We ran transition-state theory on optB88-vdW//r²SCAN+rVV10 (no better than guessing on published processes) on the initial uptake of bis(tert-butylimido)bis(dimethylamido)molybdenum with no inhibitor on H/Si(100)-(2×1) (1 H per dimer atom) vs a-SiO2 (OH density 4.1 nm⁻²) (p_precursor = 10 Pa) (remark: r2SCAN+rVV10 missed its lab check on sticking probabilities; first steps on ideal surfaces, not a film's selectivity; one patch of a glass that a learned potential made; the limits are for a further step that takes 1 s or no time; the slab has a lower form; this approach missed its lab check on selectivity; uptake on H-terminated Si may be too high; uptake on SiO2 may be too high) and found that its log10(uptake rate on H-terminated Si / uptake rate on SiO2) at 150 °C (lower bound) is -3.9, its log10(uptake rate on H-terminated Si / uptake rate on SiO2) at 250 °C (lower bound) is -4.3, its log10(uptake rate on H-terminated Si / uptake rate on SiO2) at 350 °C (lower bound) is -4.6, its upper bound of log₁₀ of the uptake rate on hydrogen-terminated silicon relative to SiO2 at 150 °C is -2.1, its upper bound of log₁₀ of the uptake rate on hydrogen-terminated silicon relative to SiO2 at 250 °C is -2.9 and its upper bound of log₁₀ of the uptake rate on hydrogen-terminated silicon relative to SiO2 at 350 °C is -3.4.